DFT results

Crystal  Space group  System  Theory  Remark  Result
cubic BAs  F-43m  Mg_B, each chemical potential set to the energy per atom of the pure element  hybrid DFT (HSE06)  not checked against measurements  formation energy with Fermi level in mid gap 2.53 eV; most stable charge with Fermi level in mid gap -1 e; formation energy with Fermi level at valence band top (charge 0) 3.01 eV; formation energy with Fermi level at valence band top (charge -1) 3.45 eV
zinc-blende Ge0.5Si0.5  -  Na_i, each chemical potential set to the energy per atom of the pure element  rev-vdW-DF2 with HSE06 band edges  a lower state may be missing; not checked against measurements  formation energy with Fermi level in mid gap 1.54 eV; most stable charge with Fermi level in mid gap 1 e
rhombohedral YOF  R-3m  Zn_i, each chemical potential set to the energy per atom of the pure element  rev-vdW-DF2 with HSE06 band edges  a lower state may be missing; not checked against measurements  formation energy with Fermi level in mid gap 3.27 eV; most stable charge with Fermi level in mid gap 2 e
Y3Al5O12 garnet  -  W_Al, site 16a, first shell 6 × O at 1.92 Å on average, μ_i = μ_i(elemental)  rev-vdW-DF2 with HSE06 band edges  not checked against measurements  formation energy with Fermi level in mid gap 4.28 eV; most stable charge with Fermi level in mid gap 2 e
zinc-blende BP  F-43m  W on B's site, with the pure elements as reservoirs  r2SCAN with HSE06 band edges  not converged with the cell's size; not checked against measurements  formation energy with Fermi level in mid gap 5.88 eV; most stable charge with Fermi level in mid gap 0.00 e
HfO2  P42/nmc  H on O's site, with the pure elements as reservoirs  r2SCAN with HSE06 band edges  not checked against measurements  formation energy with Fermi level in mid gap 3.71 eV; most stable charge with Fermi level in mid gap 3 e
ferroelectric orthorhombic ZrO2  -  Si_i, each chemical potential set to the energy per atom of the pure element  hybrid DFT (HSE06)  a lower state may be missing; not checked against measurements  formation energy with Fermi level in mid gap 0.12 eV; most stable charge with Fermi level in mid gap 4 e; formation energy with Fermi level at valence band top (charge +4) -10.93 eV; formation energy with Fermi level at valence band top (charge +2) -2.79 eV; formation energy with Fermi level at valence band top (charge +1) 1.50 eV; formation energy with Fermi level at valence band top (charge 0) 5.85 eV
wurtzite GaN  P63mc  Co_Ga, each chemical potential set to the energy per atom of the pure element  r2SCAN with HSE06 band edges  not checked against measurements  formation energy with Fermi level in mid gap 2.67 eV; most stable charge with Fermi level in mid gap 0.00 e